Computed values

Tl2ZnSnBr6 (space group R-3) was studied in r2SCAN+rVV10, where its me* (DOS) equals 0.78 m_e, its conduction band effective density of states Nc at 300 K equals 1.7e+19 cm^-3, its gap to the next-higher conduction band equals 1.59 eV, its mh* equals 0.83 m_e, its DOS effective mass m*_DOS (holes) equals 2.2 m_e and its valence-band effective DOS at 300 K equals 7.9e+19 cm^-3. Within r2SCAN+rVV10, BaCaBiBr (space group R-3m) is found to have a me* (DOS) of 1.6 m_e, a conduction band effective density of states Nc at 300 K of 4.9e+19 cm^-3, a gap to the next-higher conduction band of 0.43 eV, a mh* of 5.3 m_e, a DOS effective mass m*_DOS (holes) of 8.8 m_e and a valence-band effective DOS at 300 K of 6.5e+20 cm^-3. Pt3P2S8 (space group P-3m1) was studied in r2SCAN+rVV10, where its me* (DOS) equals 1.2 m_e, its conduction band effective density of states Nc at 300 K equals 3.2e+19 cm^-3, its gap to the next-higher conduction band equals 0.54 eV, its mh* equals 2.7 m_e, its DOS effective mass m*_DOS (holes) equals 5.5 m_e and its valence-band effective DOS at 300 K equals 3.2e+20 cm^-3. Within r2SCAN, K2U2O7 (space group P2_1/c) is found to have a me* (DOS) of 10 m_e, a conduction band effective density of states Nc at 300 K of 8.2e+20 cm^-3, a gap to the next-higher conduction band of 0.00 eV, a mh* of 3.3 m_e, a DOS effective mass m*_DOS (holes) of 3.4 m_e and a valence-band effective DOS at 300 K of 1.5e+20 cm^-3. Within r2SCAN, CaGaSbO5 (space group C2/c) is found to have a me* (DOS) of 0.36 m_e, a conduction band effective density of states Nc at 300 K of 5.4e+18 cm^-3, a gap to the next-higher conduction band of 2.75 eV, a mh* of 2.9 m_e, a DOS effective mass m*_DOS (holes) of 3.8 m_e and a valence-band effective DOS at 300 K of 1.8e+20 cm^-3. Within r2SCAN, RhAsP (space group P21) is found to have a me* (DOS) of 3.5 m_e, a conduction band effective density of states Nc at 300 K of 1.7e+20 cm^-3, a gap to the next-higher conduction band of 0.00 eV, a mh* of 0.42 m_e, a DOS effective mass m*_DOS (holes) of 0.98 m_e and a valence-band effective DOS at 300 K of 2.4e+19 cm^-3. Within r2SCAN, SrCu2TiS4 (space group I222) is found to have a me* (DOS) of 2.0 m_e, a conduction band effective density of states Nc at 300 K of 7.1e+19 cm^-3, a gap to the next-higher conduction band of 0.07 eV, a mh* of 0.45 m_e, a DOS effective mass m*_DOS (holes) of 0.50 m_e and a valence-band effective DOS at 300 K of 8.8e+18 cm^-3. Within r2SCAN, CsNa3TiO4 (space group P-1) is found to have a me* (DOS) of 0.65 m_e, a conduction band effective density of states Nc at 300 K of 1.3e+19 cm^-3, a gap to the next-higher conduction band of 0.65 eV, a mh* of 13 m_e, a DOS effective mass m*_DOS (holes) of 10 m_e and a valence-band effective DOS at 300 K of 8.5e+20 cm^-3. C10H12INO6S (space group P1) was studied in r2SCAN+rVV10, where its me* (DOS) equals 7.0 m_e, its conduction band effective density of states Nc at 300 K equals 4.7e+20 cm^-3, its gap to the next-higher conduction band equals 0.03 eV, its mh* equals 21 m_e, its DOS effective mass m*_DOS (holes) equals 10 m_e and its valence-band effective DOS at 300 K equals 8.4e+20 cm^-3. C11H9N5O8 (space group Cc) was studied in r2SCAN+rVV10, where its me* (DOS) equals 15 m_e, its conduction band effective density of states Nc at 300 K equals 1.4e+21 cm^-3, its gap to the next-higher conduction band equals 0.00 eV, its mh* equals 16 m_e, its DOS effective mass m*_DOS (holes) equals 11 m_e and its valence-band effective DOS at 300 K equals 9.7e+20 cm^-3. Within r2SCAN+U, Sr2InMoO6 (space group P21/c) is found to have a me* (DOS) of 2.3 m_e, a conduction band effective density of states Nc at 300 K of 8.5e+19 cm^-3, a ΔE to next CB (same spin) of 0.00 eV, an energy of the opposite-spin conduction band minimum above the CBM of 0.58 eV, a mh* of 4.5 m_e and a DOS effective mass m*_DOS (holes) of 3.9 m_e. BaSrMgWO6 (space group F-43m) was studied in r2SCAN, where its me* (DOS) equals 3.3 m_e, its conduction band effective density of states Nc at 300 K equals 1.5e+20 cm^-3, its gap to the next-higher conduction band equals 0.60 eV, its mh* equals 2.1 m_e, its DOS effective mass m*_DOS (holes) equals 6.5 m_e and its valence-band effective DOS at 300 K equals 4.2e+20 cm^-3. Within r2SCAN, LaMoBO6 (space group P2_1/c) is found to have a me* (DOS) of 7.3 m_e, a conduction band effective density of states Nc at 300 K of 5e+20 cm^-3, a gap to the next-higher conduction band of 0.00 eV, a mh* of 4.8 m_e, a DOS effective mass m*_DOS (holes) of 6.9 m_e and a valence-band effective DOS at 300 K of 4.6e+20 cm^-3. Within r2SCAN+U, InCrO4 (space group Cmcm) is found to have a me* (DOS) of 11 m_e, a conduction band effective density of states Nc at 300 K of 8.8e+20 cm^-3, a ΔE to next CB (same spin) of 0.81 eV, a mh* of 6.1 m_e, a DOS effective mass m*_DOS (holes) of 11 m_e and a valence-band effective DOS at 300 K of 9.4e+20 cm^-3. CaBiTi(PO4)3 (space group R3c) was studied in r2SCAN, where its me* (DOS) equals 33 m_e, its conduction band effective density of states Nc at 300 K equals 4.8e+21 cm^-3, its gap to the next-higher conduction band equals 0.00 eV, its mh* equals 2.0 m_e, its DOS effective mass m*_DOS (holes) equals 1.9 m_e and its valence-band effective DOS at 300 K equals 6.5e+19 cm^-3. Th(CO3)2 (space group C2/c) was studied in r2SCAN, where its me* (DOS) equals 11 m_e, its conduction band effective density of states Nc at 300 K equals 9.1e+20 cm^-3, its gap to the next-higher conduction band equals 0.00 eV, its mh* equals 3.9 m_e, its DOS effective mass m*_DOS (holes) equals 6.2 m_e and its valence-band effective DOS at 300 K equals 3.9e+20 cm^-3. Within r2SCAN+U, LiCeP4O12 (space group C2/c) is found to have a me* (DOS) of 28 m_e, a conduction band effective density of states Nc at 300 K of 3.7e+21 cm^-3, a ΔE to next CB (same spin) of 0.00 eV, an energy of the opposite-spin conduction band minimum above the CBM of 0.90 eV, a DOS effective mass m*_DOS (holes) of 23 m_e and a valence-band effective DOS at 300 K of 2.9e+21 cm^-3. FrAgPaSe3 (space group Cmcm) was studied in r2SCAN+rVV10, where its me* (DOS) equals 11 m_e, its conduction band effective density of states Nc at 300 K equals 9.1e+20 cm^-3, its ΔE to next CB (same spin) equals 0.00 eV, its DOS effective mass m*_DOS (holes) equals 25 m_e, its valence-band effective DOS at 300 K equals 3.1e+21 cm^-3 and its energy separation to the next valence band of the same spin equals 0.00 eV. C5H5BF4KNO (space group Pbcm) was studied in r2SCAN+rVV10, where its me* (DOS) equals 18 m_e, its conduction band effective density of states Nc at 300 K equals 1.9e+21 cm^-3, its gap to the next-higher conduction band equals 0.00 eV, its mh* equals 3.9 m_e, its DOS effective mass m*_DOS (holes) equals 5.5 m_e and its valence-band effective DOS at 300 K equals 3.3e+20 cm^-3. Within r2SCAN+rVV10, C4H4BrN2O3Rb (space group P2_1/c) is found to have a me* (DOS) of 9.6 m_e, a conduction band effective density of states Nc at 300 K of 7.4e+20 cm^-3, a gap to the next-higher conduction band of 0.00 eV, a mh* of 18 m_e, a DOS effective mass m*_DOS (holes) of 9.6 m_e and a valence-band effective DOS at 300 K of 7.5e+20 cm^-3. FrLiLa2O4 (space group Cmcm) was studied in r2SCAN, where its me* (DOS) equals 0.84 m_e, its conduction band effective density of states Nc at 300 K equals 1.9e+19 cm^-3, its gap to the next-higher conduction band equals 0.22 eV, its mh* equals 4.9 m_e, its DOS effective mass m*_DOS (holes) equals 5.3 m_e and its valence-band effective DOS at 300 K equals 3.1e+20 cm^-3. Nb3O5 (space group Cc) was studied in r2SCAN, where its me* (DOS) equals 3.3 m_e, its conduction band effective density of states Nc at 300 K equals 1.5e+20 cm^-3, its ΔE to next CB (same spin) equals 0.12 eV, its mh* equals 4.0 m_e, its DOS effective mass m*_DOS (holes) equals 5.9 m_e and its valence-band effective DOS at 300 K equals 3.6e+20 cm^-3. CaMgHgF6 (space group P4_2nm) was studied in r2SCAN, where its me* (DOS) equals 0.70 m_e, its conduction band effective density of states Nc at 300 K equals 1.5e+19 cm^-3, its gap to the next-higher conduction band equals 0.72 eV, its mh* equals 2.6 m_e, its DOS effective mass m*_DOS (holes) equals 14 m_e and its valence-band effective DOS at 300 K equals 1.3e+21 cm^-3. Within r2SCAN, Na2UF8 (space group I4/mmm) is found to have a me* (DOS) of 37 m_e, a conduction band effective density of states Nc at 300 K of 5.7e+21 cm^-3, a gap to the next-higher conduction band of 0.00 eV, a mh* of 5.3 m_e, a DOS effective mass m*_DOS (holes) of 5.1 m_e and a valence-band effective DOS at 300 K of 2.9e+20 cm^-3. Zr3IBr7 (space group P3m1) was studied in r2SCAN+rVV10, where its me* (DOS) equals 3.2 m_e, its conduction band effective density of states Nc at 300 K equals 1.4e+20 cm^-3, its ΔE to next CB (same spin) equals 0.00 eV, its energy of the opposite-spin conduction band minimum above the CBM equals 0.39 eV, its mh* equals 17 m_e and its DOS effective mass m*_DOS (holes) equals 7.3 m_e. Within r2SCAN+rVV10, Cs2GaSb2 (space group Pnma) is found to have a me* (DOS) of 1.1 m_e, a conduction band effective density of states Nc at 300 K of 2.9e+19 cm^-3, a gap to the next-higher conduction band of 0.02 eV, a mh* of 1.3 m_e, a DOS effective mass m*_DOS (holes) of 2.4 m_e and a valence-band effective DOS at 300 K of 9.1e+19 cm^-3. Within r2SCAN+U, K3CeU2O9 (space group P3m1) is found to have a me* (DOS) of 30 m_e, a conduction band effective density of states Nc at 300 K of 4.1e+21 cm^-3, a ΔE to next CB (same spin) of 0.02 eV, an energy of the opposite-spin conduction band minimum above the CBM of 0.02 eV, a DOS effective mass m*_DOS (holes) of 25 m_e and a valence-band effective DOS at 300 K of 3.2e+21 cm^-3. Within r2SCAN+U+rVV10, CoUI6 (space group P-1) is found to have a me* (DOS) of 6.5 m_e, a conduction band effective density of states Nc at 300 K of 4.1e+20 cm^-3, a ΔE to next CB (same spin) of 0.06 eV, a mh* of 23 m_e, a DOS effective mass m*_DOS (holes) of 13 m_e and a valence-band effective DOS at 300 K of 1.2e+21 cm^-3. VS2 (space group R3m) was studied in r2SCAN+rVV10, where its me* (DOS) equals 8.7 m_e, its conduction band effective density of states Nc at 300 K equals 6.5e+20 cm^-3, its ΔE to next CB (same spin) equals 0.59 eV, its mh* equals 1.1 m_e, its DOS effective mass m*_DOS (holes) equals 1.2 m_e and its valence-band effective DOS at 300 K equals 3.4e+19 cm^-3. CuAsSe2 (space group Pna2_1) was studied in r2SCAN, where its me* (DOS) equals 0.92 m_e, its conduction band effective density of states Nc at 300 K equals 2.2e+19 cm^-3, its gap to the next-higher conduction band equals 0.74 eV, its mh* equals 0.99 m_e, its DOS effective mass m*_DOS (holes) equals 1.8 m_e and its valence-band effective DOS at 300 K equals 5.9e+19 cm^-3. BiNi2SbO6 (space group R3) was studied in r2SCAN+U, where its me* (DOS) equals 3.0 m_e, its conduction band effective density of states Nc at 300 K equals 1.3e+20 cm^-3, its ΔE to next CB (same spin) equals 0.36 eV, its energy of the opposite-spin conduction band minimum above the CBM equals 0.03 eV, its mh* equals 4.2 m_e and its DOS effective mass m*_DOS (holes) equals 7.4 m_e. CsVO3 (space group Pbcm) was studied in r2SCAN, where its me* (DOS) equals 9.3 m_e, its conduction band effective density of states Nc at 300 K equals 7.1e+20 cm^-3, its gap to the next-higher conduction band equals 0.00 eV, its mh* equals 8.7 m_e, its DOS effective mass m*_DOS (holes) equals 15 m_e and its valence-band effective DOS at 300 K equals 1.5e+21 cm^-3.